Relaxed structures from a DFT study of Zn on Ga's site at the Ga core of the perfect 60° dislocation in GaAs (F-43m)

They can include metastable forms and reference structures, such as a clean host or a free molecule. Learned potentials proposed many of the starting structures, and made any amorphous part.

The defect in the dipole's cell (As288Ga287Zn, charge -1), relaxed in r2SCAN:
576
Lattice="18.9511 -19.7375 -0.8986 22.6495 19.7375 0.508 0 0 16.0337" pbc="T T T"
As 24.829 -0.434 -0.23
As 23.011 -3.709 0.012
Ga 18.336 -2.879 -0.003
Ga 25.318 -2.874 0.013
Ga 23.181 -6.173 0.139
As 16.1 -3.753 0.086
As 20.645 -16.862 0.212
Ga 23.024 -16.027 0.208
As 23.19 -13.559 0.236
As 25.608 -10.274 0.229
Ga 20.927 -9.453 0.222
As 20.873 -6.992 0.163
As 27.961 -6.918 0.201
Ga 16.268 -6.193 0.224
As 30.344 -3.432 0.172
Ga 16.122 -16.039 0.269
As 16.276 -13.583 0.329
Ga 25.554 -12.765 0.25
Ga 18.579 -12.743 0.267
As 18.623 -10.286 0.268
Ga 27.955 -9.435 0.266
Ga 30.307 -5.982 0.259
Ga 14.069 -9.479 0.388
As 14.012 -7.057 0.391
Ga 11.644 -3.016 0.418
As 11.138 -0.641 0.387
As 11.785 -10.286 0.514
Ga 32.916 -2.754 0.475
Ga 9.474 -6.368 0.623
As 7.162 -7.049 0.726
As 9.471 -3.986 0.746
As 40.427 -0.437 0.666
As 33.509 -0.318 0.735
Ga 35.915 0.438 0.69
As 36.462 2.866 0.84
Ga 5.167 -2.856 0.877
Ga 1.194 0.439 1.05
Ga 32.139 3.976 1.013
Ga 34.445 7.045 0.964
As 5.707 -0.44 1.074
Ga 8.133 0.331 1.069
As 8.822 2.744 1.138
As 29.904 3.112 1.147
As 32.13 6.364 1.065
As 11.316 6.005 1.248
Ga 27.565 7.073 1.241
Ga 29.814 10.281 1.166
Ga 11.358 3.454 1.263
Ga 13.653 6.931 1.323
As 13.658 9.451 1.27
As 27.523 9.494 1.258
Ga 25.33 13.588 1.341
Ga 25.451 3.739 1.412
As 18.407 6.152 1.406
As 25.316 6.185 1.353
Ga 20.713 6.983 1.403
As 20.67 9.444 1.375
Ga 16.006 10.275 1.35
Ga 22.974 10.281 1.351
As 23.027 12.737 1.38
As 16.067 12.756 1.354
Ga 18.424 13.561 1.399
As 25.502 16.04 1.42
As 14.446 -0.543 1.543
As 16.254 2.836 1.46
As 23.214 2.859 1.504
Ga 18.558 3.687 1.49
As 18.626 16.024 1.457
Ga 20.994 16.861 1.469
As 21.367 -0.441 1.749
Ga 16.676 0.387 1.666
Ga 23.626 0.419 1.731
As 28.28 -0.36 1.771
As 19.518 -3.716 2.024
Ga 21.794 -2.883 1.986
As 26.607 -3.656 2.059
Ga 14.932 -2.928 2.072
Ga 28.961 -2.778 2.105
Ga 30.278 0.901 2.063
Ga 19.535 -16.025 2.224
Ga 22.039 -12.735 2.241
As 22.094 -10.269 2.229
Ga 24.424 -9.452 2.223
As 17.421 -7.014 2.228
As 24.39 -6.977 2.159
Ga 19.699 -6.171 2.159
Ga 26.72 -6.136 2.181
As 17.2 -16.885 2.261
As 19.71 -13.565 2.264
Ga 15.181 -12.731 2.347
As 29.12 -10.315 2.29
Ga 17.483 -9.46 2.277
As 31.479 -6.883 2.301
As 15.199 -10.295 2.377
Ga 12.87 -6.263 2.413
As 12.75 -3.85 2.401
Ga 10.639 -9.52 2.541
Ga 33.861 -6.119 2.451
As 34.019 -3.635 2.509
As 10.614 -7.121 2.6
Ga 36.455 -2.866 2.569
As 36.971 -0.432 2.689
Ga 39.35 0.417 2.679
Ga 6.073 -6.206 2.755
Ga 8.46 -3.093 2.792
Ga 32.582 0.726 2.78
As 6.158 -3.775 2.855
Ga 35.464 3.787 2.863
As 35.54 6.211 2.946
As 2.27 -0.416 3.048
As 33.173 3.086 2.983
As 9.049 -0.726 3.096
Ga 4.647 0.436 3.078
As 5.205 2.863 3.108
Ga 7.653 3.621 3.137
Ga 30.996 7.118 3.092
As 30.964 9.52 3.149
Ga 28.765 3.902 3.169
As 7.761 6.113 3.161
As 28.719 6.311 3.229
Ga 10.141 6.894 3.231
As 12.669 2.707 3.306
As 24.114 9.454 3.348
Ga 12.491 10.327 3.254
Ga 26.395 10.305 3.279
As 26.426 12.741 3.328
Ga 13.145 0.236 3.424
As 26.601 2.91 3.424
Ga 14.989 3.639 3.421
As 14.88 6.125 3.352
As 21.885 6.158 3.412
Ga 17.209 6.966 3.398
Ga 24.164 7.005 3.362
As 17.182 9.44 3.362
Ga 19.511 10.264 3.381
As 19.574 12.729 3.398
Ga 21.902 13.564 3.396
Ga 24.432 16.888 3.442
As 19.769 2.857 3.519
Ga 22.044 3.702 3.492
As 22.1 16.022 3.461
As 17.9 -0.445 3.718
Ga 20.162 0.41 3.711
Ga 27.053 0.492 3.726
As 24.829 -0.434 3.779
As 23.017 -3.708 4.018
Ga 18.335 -2.88 4.005
Ga 25.327 -2.873 4.02
Ga 23.182 -6.172 4.148
As 16.099 -3.754 4.094
As 20.645 -16.861 4.22
Ga 23.024 -16.026 4.216
As 23.19 -13.559 4.245
As 25.608 -10.274 4.238
Ga 20.928 -9.453 4.231
As 20.875 -6.992 4.17
As 27.961 -6.918 4.212
Ga 16.267 -6.194 4.232
As 30.339 -3.434 4.194
Ga 16.122 -16.039 4.279
As 16.276 -13.583 4.337
Ga 25.554 -12.765 4.259
Ga 18.579 -12.742 4.276
As 18.624 -10.286 4.276
Ga 27.956 -9.436 4.276
Ga 30.307 -5.989 4.277
Ga 14.069 -9.48 4.396
As 14.011 -7.058 4.4
Ga 11.644 -3.016 4.426
As 11.139 -0.641 4.395
As 11.785 -10.288 4.522
Ga 32.884 -2.742 4.502
Ga 9.474 -6.368 4.631
As 7.161 -7.047 4.735
As 40.426 -0.437 4.676
As 33.501 -0.317 4.75
Ga 35.913 0.441 4.706
As 9.47 -3.985 4.754
As 36.461 2.867 4.849
Ga 5.17 -2.857 4.886
Ga 32.14 3.967 5.019
Ga 34.445 7.042 4.972
As 5.709 -0.44 5.084
Ga 8.134 0.331 5.077
Ga 1.195 0.439 5.059
As 8.822 2.744 5.147
As 32.131 6.358 5.071
As 29.904 3.108 5.156
Ga 29.813 10.283 5.175
Ga 11.358 3.454 5.272
As 11.316 6.004 5.257
Ga 13.653 6.927 5.333
Ga 27.564 7.073 5.251
As 13.659 9.447 5.281
As 27.523 9.494 5.268
Ga 25.332 13.588 5.35
Ga 25.451 3.738 5.424
As 18.408 6.149 5.415
As 25.316 6.185 5.362
Ga 20.714 6.981 5.412
As 20.672 9.442 5.385
Ga 16.005 10.273 5.356
Ga 22.975 10.28 5.36
As 23.03 12.736 5.389
As 16.066 12.759 5.362
Ga 18.426 13.557 5.406
As 25.505 16.04 5.429
As 16.254 2.835 5.469
As 23.214 2.858 5.513
Ga 18.558 3.685 5.499
As 18.625 16.021 5.468
Ga 20.997 16.861 5.476
As 14.446 -0.543 5.551
Ga 16.676 0.387 5.674
Ga 23.627 0.418 5.742
As 21.367 -0.441 5.757
As 28.28 -0.363 5.785
As 19.518 -3.717 6.03
Ga 21.794 -2.883 5.991
As 26.607 -3.656 6.069
Ga 14.932 -2.928 6.08
Ga 28.96 -2.779 6.138
Ga 30.275 0.9 6.081
Ga 19.534 -16.026 6.233
Ga 22.039 -12.735 6.25
As 22.093 -10.269 6.237
Ga 24.424 -9.453 6.232
As 17.42 -7.014 6.236
As 24.39 -6.977 6.168
Ga 19.698 -6.171 6.166
Ga 26.719 -6.136 6.193
As 17.199 -16.885 6.271
As 19.709 -13.566 6.272
As 29.12 -10.316 6.3
Ga 17.483 -9.46 6.285
As 31.478 -6.884 6.315
Ga 15.181 -12.731 6.357
As 15.199 -10.295 6.385
Ga 12.87 -6.263 6.422
As 12.749 -3.85 6.409
Ga 10.639 -9.52 6.549
Ga 33.86 -6.121 6.463
As 34.016 -3.637 6.508
As 10.614 -7.121 6.608
Ga 36.453 -2.867 6.58
As 36.965 -0.432 6.703
Ga 39.346 0.416 6.69
Ga 6.073 -6.206 6.764
Ga 8.46 -3.093 6.802
Ga 32.577 0.726 6.806
As 6.159 -3.775 6.865
Ga 35.464 3.786 6.876
As 33.172 3.086 6.992
As 35.54 6.211 6.955
As 9.05 -0.726 7.104
As 2.27 -0.416 7.057
Ga 4.647 0.436 7.086
As 5.204 2.863 7.116
Ga 7.653 3.621 7.146
Ga 30.996 7.117 7.098
Ga 28.767 3.898 7.182
As 7.761 6.113 7.169
As 28.719 6.308 7.238
Ga 10.14 6.894 7.24
As 30.964 9.519 7.155
As 12.669 2.707 7.315
Ga 12.491 10.325 7.265
Ga 26.395 10.305 7.288
As 26.426 12.741 7.338
Ga 13.144 0.235 7.432
As 26.603 2.908 7.433
Ga 14.99 3.638 7.43
As 14.88 6.124 7.362
As 21.885 6.158 7.421
Ga 17.209 6.965 7.404
Ga 24.164 7.005 7.371
As 17.182 9.44 7.368
As 24.114 9.454 7.357
Ga 19.51 10.264 7.388
As 19.574 12.728 7.407
Ga 21.902 13.564 7.403
Ga 24.432 16.888 7.449
As 19.769 2.857 7.529
Ga 22.044 3.702 7.502
As 22.1 16.022 7.47
As 17.9 -0.445 7.726
Ga 20.162 0.41 7.72
Ga 27.058 0.49 7.745
As 24.83 -0.434 7.789
As 23.012 -3.709 8.024
Ga 18.336 -2.88 8.013
Ga 25.319 -2.875 8.028
As 16.1 -3.753 8.102
As 20.644 -16.862 8.229
Ga 23.023 -16.027 8.224
As 25.607 -10.275 8.246
Ga 20.927 -9.454 8.239
As 20.873 -6.993 8.178
As 27.96 -6.92 8.221
Ga 16.268 -6.194 8.24
Ga 23.18 -6.173 8.155
As 30.338 -3.434 8.212
Ga 16.12 -16.04 8.29
As 16.275 -13.583 8.346
As 23.189 -13.56 8.253
Ga 25.553 -12.765 8.268
Ga 18.578 -12.743 8.284
As 18.623 -10.286 8.284
Ga 27.954 -9.436 8.286
Ga 30.305 -5.985 8.292
Ga 14.069 -9.48 8.404
As 14.012 -7.057 8.408
Ga 11.645 -3.016 8.435
As 11.139 -0.641 8.405
As 11.785 -10.288 8.53
Ga 32.907 -2.76 8.53
Ga 9.474 -6.368 8.64
As 7.162 -7.049 8.744
As 40.423 -0.438 8.685
Ga 35.906 0.438 8.725
As 9.471 -3.986 8.763
As 33.496 -0.32 8.771
Ga 5.168 -2.857 8.895
As 36.46 2.865 8.86
Ga 32.137 3.972 9.026
Ga 34.444 7.043 8.98
As 5.708 -0.44 9.092
Ga 8.134 0.331 9.086
Ga 1.192 0.438 9.067
As 32.13 6.361 9.078
As 8.822 2.744 9.155
As 29.908 3.094 9.164
Ga 29.814 10.281 9.183
Ga 11.358 3.454 9.28
As 11.316 6.004 9.265
Ga 13.652 6.929 9.342
Ga 27.565 7.073 9.259
As 13.658 9.448 9.292
As 27.523 9.494 9.276
Ga 25.452 3.739 9.431
As 18.407 6.152 9.424
As 25.316 6.185 9.371
Ga 20.713 6.982 9.42
As 20.67 9.443 9.394
Ga 16.005 10.272 9.361
Ga 22.974 10.281 9.369
As 23.027 12.737 9.399
As 16.067 12.753 9.368
Ga 18.423 13.56 9.412
Ga 25.33 13.588 9.359
As 25.502 16.04 9.439
As 16.254 2.836 9.478
As 23.215 2.858 9.521
Ga 18.557 3.687 9.507
As 18.623 16.023 9.479
Ga 20.992 16.86 9.482
As 14.447 -0.543 9.56
Ga 16.676 0.387 9.683
Ga 23.626 0.418 9.75
As 21.367 -0.441 9.765
As 28.289 -0.369 9.794
As 19.519 -3.716 10.039
Ga 21.795 -2.883 10
As 26.592 -3.66 10.07
Ga 14.933 -2.928 10.089
Ga 30.292 0.889 10.112
Ga 19.532 -16.027 10.241
As 22.091 -10.271 10.245
Ga 24.421 -9.455 10.24
As 17.421 -7.013 10.244
As 24.385 -6.98 10.175
Ga 19.699 -6.171 10.175
Ga 26.713 -6.139 10.201
Ga 28.943 -2.799 10.16
As 17.198 -16.889 10.28
As 19.708 -13.567 10.281
Ga 22.037 -12.737 10.258
As 29.12 -10.315 10.309
Ga 17.484 -9.46 10.294
As 31.481 -6.877 10.326
Ga 15.182 -12.729 10.365
As 15.2 -10.294 10.393
Ga 12.871 -6.263 10.43
As 12.75 -3.85 10.418
Ga 33.865 -6.091 10.458
As 33.999 -3.633 10.542
Ga 10.639 -9.52 10.557
As 10.614 -7.121 10.616
Ga 36.412 -2.877 10.58
As 36.96 -0.439 10.717
Ga 39.335 0.412 10.697
Ga 6.073 -6.207 10.773
Ga 8.46 -3.093 10.81
Ga 32.598 0.729 10.848
As 6.158 -3.775 10.873
Ga 35.465 3.79 10.886
As 33.173 3.096 10.996
As 35.541 6.214 10.963
As 9.049 -0.726 11.113
As 2.268 -0.416 11.065
Ga 4.646 0.435 11.094
As 5.204 2.863 11.125
Ga 30.997 7.116 11.107
Ga 7.652 3.621 11.154
Ga 28.77 3.897 11.184
As 7.76 6.113 11.178
As 28.72 6.307 11.244
Ga 10.14 6.896 11.248
As 30.965 9.518 11.164
As 12.669 2.707 11.323
Ga 12.489 10.336 11.273
Ga 26.394 10.305 11.296
As 26.426 12.741 11.346
Ga 13.144 0.236 11.441
As 26.604 2.909 11.44
Ga 14.989 3.64 11.438
As 14.879 6.126 11.37
As 21.885 6.159 11.429
Ga 17.208 6.971 11.414
Ga 24.164 7.006 11.378
As 17.179 9.447 11.379
As 24.114 9.455 11.365
Ga 19.508 10.268 11.397
As 19.569 12.732 11.417
Ga 21.897 13.565 11.412
As 19.769 2.857 11.537
Ga 22.044 3.702 11.509
As 22.093 16.023 11.479
Ga 24.427 16.888 11.458
As 17.9 -0.445 11.735
Ga 20.162 0.41 11.728
Ga 27.059 0.491 11.743
As 24.831 -0.435 11.796
As 23.012 -3.709 12.035
Ga 18.336 -2.879 12.022
Ga 25.32 -2.876 12.036
As 16.101 -3.753 12.111
As 20.643 -16.863 12.237
Ga 23.021 -16.028 12.233
Ga 20.927 -9.453 12.247
As 20.873 -6.992 12.187
As 27.954 -6.926 12.227
Ga 16.268 -6.194 12.249
Ga 23.18 -6.173 12.164
As 30.323 -3.431 12.196
Ga 16.122 -16.036 12.297
As 23.188 -13.561 12.261
Ga 25.551 -12.767 12.276
Ga 18.579 -12.742 12.293
As 18.623 -10.285 12.293
As 25.604 -10.278 12.254
Ga 27.95 -9.437 12.293
Ga 30.285 -5.96 12.286
As 16.277 -13.581 12.354
Ga 14.069 -9.479 12.413
As 14.012 -7.057 12.416
Ga 11.645 -3.016 12.443
As 11.139 -0.641 12.413
As 11.785 -10.287 12.539
Zn 32.841 -2.748 12.513
Ga 9.474 -6.368 12.648
As 40.421 -0.439 12.691
Ga 35.884 0.453 12.728
As 7.162 -7.049 12.752
As 9.471 -3.986 12.771
As 33.531 -0.341 12.784
Ga 5.167 -2.857 12.903
As 36.467 2.871 12.868
Ga 32.14 3.97 13.035
Ga 34.445 7.044 12.989
As 5.708 -0.44 13.1
Ga 8.133 0.331 13.094
Ga 1.19 0.438 13.074
As 32.131 6.361 13.088
As 8.822 2.744 13.163
As 29.907 3.1 13.171
Ga 29.814 10.281 13.191
Ga 11.358 3.455 13.289
As 11.317 6.006 13.274
Ga 13.653 6.933 13.35
Ga 27.565 7.072 13.266
As 13.658 9.453 13.298
As 27.523 9.494 13.284
Ga 25.452 3.739 13.437
As 18.407 6.153 13.432
As 25.316 6.185 13.378
Ga 20.713 6.984 13.428
As 20.669 9.445 13.401
Ga 16.002 10.288 13.373
Ga 22.973 10.282 13.377
As 23.026 12.738 13.406
As 16.057 12.771 13.379
Ga 18.415 13.566 13.422
Ga 25.329 13.588 13.367
As 25.502 16.04 13.446
As 16.254 2.836 13.486
As 23.215 2.858 13.529
Ga 18.557 3.688 13.515
As 18.607 16.028 13.484
Ga 20.978 16.86 13.492
As 14.447 -0.542 13.568
Ga 16.676 0.387 13.691
As 21.367 -0.441 13.774
As 28.287 -0.363 13.796
Ga 23.626 0.418 13.755
As 19.519 -3.716 14.049
Ga 21.795 -2.883 14.009
As 26.59 -3.659 14.089
Ga 14.933 -2.928 14.097
Ga 28.942 -2.794 14.115
Ga 30.295 0.889 14.099
Ga 19.533 -16.027 14.25
Ga 24.422 -9.454 14.248
As 24.386 -6.979 14.185
Ga 19.699 -6.171 14.184
Ga 26.714 -6.138 14.205
As 17.2 -16.888 14.287
As 19.709 -13.567 14.289
Ga 22.038 -12.736 14.267
As 22.092 -10.27 14.254
As 29.121 -10.313 14.315
Ga 17.484 -9.459 14.302
As 17.421 -7.013 14.253
As 31.482 -6.87 14.319
Ga 15.182 -12.728 14.373
As 15.2 -10.293 14.402
Ga 12.871 -6.263 14.439
As 12.75 -3.85 14.426
Ga 33.865 -6.083 14.489
As 34.009 -3.619 14.505
Ga 10.639 -9.52 14.566
As 10.614 -7.121 14.625
Ga 36.418 -2.875 14.603
As 36.969 -0.437 14.708
Ga 39.341 0.413 14.705
Ga 6.073 -6.207 14.78
Ga 8.46 -3.093 14.818
Ga 32.612 0.737 14.789
As 6.158 -3.775 14.881
Ga 35.464 3.791 14.89
As 33.171 3.099 15.015
As 35.541 6.215 14.972
As 9.049 -0.726 15.121
As 2.268 -0.416 15.072
Ga 4.646 0.436 15.102
As 5.204 2.863 15.133
Ga 30.997 7.116 15.116
Ga 7.652 3.622 15.162
Ga 28.768 3.899 15.189
As 7.761 6.113 15.186
As 30.965 9.518 15.173
As 12.669 2.707 15.331
As 28.72 6.308 15.253
Ga 10.14 6.897 15.257
Ga 12.49 10.341 15.278
Ga 26.394 10.305 15.304
Ga 13.144 0.236 15.449
As 26.602 2.91 15.447
Ga 14.989 3.64 15.446
As 14.88 6.126 15.377
As 21.885 6.159 15.437
Ga 17.208 6.971 15.421
Ga 24.164 7.006 15.386
As 17.179 9.447 15.385
As 24.114 9.455 15.373
Ga 19.508 10.268 15.406
As 19.569 12.732 15.422
As 26.426 12.741 15.354
Ga 21.897 13.566 15.42
As 19.769 2.857 15.545
Ga 22.044 3.702 15.517
As 22.093 16.024 15.484
Ga 24.427 16.888 15.465
As 17.901 -0.445 15.743
Ga 20.162 0.41 15.736
Ga 27.055 0.491 15.744
